- WC-type MoP, (11-20) facet, 8.1 Å film: PET-MAD-S 1.6 (machine-learned potential) E_surf 2.6 J m⁻²
- monoclinic Te2Se in C2, (100) facet, 10.8 Å film: DFT-PBEsol E_surf 0.2 J m⁻²
- CuAl2-type Ta2Ni in I4/mcm, (101) facet, 7.7 Å film: DFT-PBE E_surf 2.7 J m⁻²
- orthorhombic Mg3NiC4 in Immm, (010) facet, 4.3 Å film: DFT-PBEsol E_surf 0.9 J m⁻²
- fcc Cu, (110) facet, 5.0 Å film: EAM (force field) E_surf 1.5 J m⁻²; vs experimental value: Cu (Fm-3m): mean surface energy = 1.65 J/m² (solid-vapor)
- hexagonal HfTiN2 in P-6m2, (11-20) facet, 6.0 Å film: DFT (LDA) E_surf 3.1 J m⁻²
- monoclinic Hg2SSe in Cm, (010) facet, 10.6 Å film: DFT-PBEsol E_surf 0.2 J m⁻²
- MgTiNi2Bi2 in R3m, (11-20) surface, 6.4 Å film: DFT-PBE E_surf 1.1 J m⁻²
- Na3Ag2Cl5 in C2/m, (100) surface, 17.2 Å film: SevenNet-l3i5+D3(BJ) (machine-learned potential) E_surf 0.6 J m⁻²
- orthorhombic CaHfSi2 in Amm2, (010) facet, 10.0 Å film: revPBE (remark: doubtful: it includes the strain energy of another functional's geometry) E_surf 1.3 J m⁻²
- hcp Ag in P63/mmc, (0001) surface, 12.0 Å film: DFT-PBE E_surf 0.7 J m⁻²; vs experimental value: Ag (Fm-3m): mean surface energy = 1.14 J/m²
- C49 TiSi2 in Cmcm, (001) surface, 8.8 Å film: DFT-PBE (remark: doubtful: it includes the strain energy of another functional's geometry) E_surf 1.6 J m⁻²
- Ti2GeSi3 in C2, (100) surface, 8.4 Å film: RPBE (remark: doubtful: it includes the strain energy of another functional's geometry) E_surf 1.6 J m⁻²
- NiCu2 in I4/mmm, (001) surface, 21.1 Å film: DFT-PBE (remark: doubtful: it includes the strain energy of another functional's geometry) E_surf 1.5 J m⁻²
- MoSi2-type FeAl2 in I4/mmm, (110) surface, 4.2 Å film: DFT (LDA) (remark: doubtful: it includes the strain energy of another functional's geometry) E_surf 2.2 J m⁻²
- gamma-CuTi-type ZrAg, (001) facet, 6.5 Å film: rev-vdW-DF2 (remark: doubtful: it includes the strain energy of another functional's geometry) E_surf 2.6 J m⁻²